pyrite-type zinc diselenide in Pa3̄ by G0W0@r²SCAN (with r²SCAN's spin-orbit coupling added) => calculated lowest direct G₀W₀ quasiparticle gap including SOC 2.02 eV, calculated E_g,dir − E_g (G0W0+SOC) 0.30 eV
(210) cubic cadmium telluride surface by r²SCAN => r²SCAN adsorption energy of H₂O -0.78 eV
Ca6MoO8 in Fm-3m by r²SCAN => K_0 112 GPa
orthorhombic HoPd₂Si in Pnma by r²SCAN => K_0 140 GPa
(001) tetragonal Hf₄ZrN₅ surface in I4/m by r²SCAN => work function φ 2.15 eV
monoclinic Cu₁₆In₇VO₃₂ in C2 by r²SCAN (remark: the magnetic order is undecided) => maximum local magnetic moment 0.60 μ_B, saturation magnetization 0.12 T, ferromagnetic stabilization energy relative to the lowest competing magnetic order -1 meV per magnetic atom
Cu8Ga7BO16 in P1, (111) surface by r²SCAN (remark: may be polar) => surface formation energy 0.73 J/m²
rhombohedral zinc gallate in R3̄ by r²SCAN => heat of formation -1.96 eV atom⁻¹
ferroelectric lithium tantalate, substitutional zirconium on the tantalum site (Zr_Ta) by r²SCAN, against HSE06's band edges => donor depth below E_c 4.45 eV, defect acceptor level above the valence band edge 1.04 eV, depth of the deepest CTL from the closest band edge 1.04 eV
monoclinic Pd₅Si in C2/m by r²SCAN => magnetic moment 0.00 Bohr magnetons per atom
(011̄2) trigonal Sc₂N surface in P3̄m1 by r²SCAN => work function φ 3.00 eV
Ca3PbSe4 in Pmmm by r²SCAN+rVV10 => elongation of the crystal's equilibrium form 1.01, flatness of the crystal's equilibrium form 1.03, percentage area of the main crystallographic form in the equilibrium habit 60 %, Wulff-shape surface energy Σγ_hkl A_hkl/ΣA_hkl 0.51 J/m², nanoparticle formation energy (size 5 nm) -1.780 eV atom⁻¹, sphericity Ψ of the equilibrium particle shape 0.82